Simulation summary

GaAl2C (P63/mmc) by r2SCAN, from the Fermi surface => mean free-carrier plasma frequency ωpl 5.64 eV